MnFeSn (space group Pnma) by PET-OMat-S (machine-learned potential) → formation energy from the elements 0.12 eV/atom
U2CoPtGe (space group Pmc21) by GGA-PBEsol → formation energy from the elements -0.34 eV/atom
Y3ScAl4O12 (space group Pm) by GGA-PBEsol → formation energy from the elements -3.40 eV/atom
Mo4ZrS10 (space group P-3m1) by HSE06 (remark: doubtful: it includes the strain energy of another functional's geometry) → formation energy from the elements -0.71 eV/atom
AuAsO2 (space group C2/m) by r²SCAN (remark: doubtful: it includes the strain energy of another functional's geometry) → formation energy from the elements -0.66 eV/atom
AlB2-type TiB2 by LDA → formation energy from the elements -1.19 eV/atom [experiment: formation enthalpy -70 kcal/mol, or -1.01 eV/atom (hexagonal)]
KBaAs (space group P-62m) by MS2 → formation energy from the elements -0.78 eV/atom
Ru6PtNi2 (space group P-3m1) by GGA-PBEsol → formation energy from the elements 0.12 eV/atom
ScBi (space group Pm-3m) by mBEEF → formation energy from the elements -0.50 eV/atom
Pb2SeS3 (space group Pmc21) by GGA-PBEsol → formation energy from the elements -0.33 eV/atom
ScAl3N4 (space group Amm2), C2-ordered by RPA@r2SCAN → formation energy from the elements -1.52 eV/atom
ScCuP2Se6 (space group P-31c) by PET-OMAD-S+D3(BJ) (machine-learned potential) → formation energy from the elements -0.46 eV/atom
Sr2RhCoSi2 (space group P-4m2) by GGA-PBEsol → formation energy from the elements -0.63 eV/atom
LiZr4TiGe4 (space group P4/m) by revTPSS (remark: doubtful: it includes the strain energy of another functional's geometry) → formation energy from the elements -0.83 eV/atom
Hf3Ti2Se7Te3 (space group P3m1) by r2SCAN+D3(BJ) → formation energy from the elements -1.28 eV/atom
Ti8MoWNi6 (space group I4/mmm) by GGA-PBEsol → formation energy from the elements -0.30 eV/atom
PtNb2Se6 (space group C2/m) by r2SCAN+D3(BJ) → formation energy from the elements -0.81 eV/atom
SrBi2HfO6 (space group R3) by HSE06 → formation energy from the elements -2.26 eV/atom
GdGa2Sb (space group P4/mmm) by GGA-PBEsol → formation energy from the elements -0.58 eV/atom
Cu2HgSiSe2Te2 (space group Aem2) by GGA-PBEsol → formation energy from the elements -0.14 eV/atom
BaAl2HfO6 (space group I-42m) by MACE-MPA-0 (machine-learned potential) → formation energy from the elements -3.03 eV/atom
AgSnGe2Te4 (space group P2/m) by HSE06 (remark: doubtful: it includes the strain energy of another functional's geometry) → formation energy from the elements -0.09 eV/atom
HfMn2Ni9 (space group I4/mmm), I4/mmm ordering, 56% unlike pairs by PET-OMat-S (machine-learned potential) → formation energy from the elements -0.23 eV/atom
LaGa (space group Pm-3m) by AM05 → formation energy from the elements -0.56 eV/atom